First-principles data

HISS gives V_O with added F near the a-SiO2/a-InGaZnO4 interface (model 2) (3.2 Å from interface 1 on the amorphous InGaZnO4 side) (remark: one site in one model; shallow levels aren't counted; includes a wider rearrangement of the stack) a Fermi-level-independent charge state in the band gap of amorphous InGaZnO4 of 1 e.
TASK predicts that near-interface Al_Ga plus F in an a-Al2O3/a-InGaZnO4 stack (2.2 Å from interface 1 on the amorphous InGaZnO4 side) (remark: one site in one model; shallow levels aren't counted) has a Fermi-level-independent charge state in the band gap of amorphous InGaZnO4 of -1 e.